Calculated properties

ZnY2O4 (Fd-3m); DFT-PBEsol; calculated VBM–CBM gap: 2.53 eV
MgCd4Te5 (I-4m2); DFT-PBEsol (remark: without LO-TO splitting); highest Γ-point phonon frequency: 266 cm^-1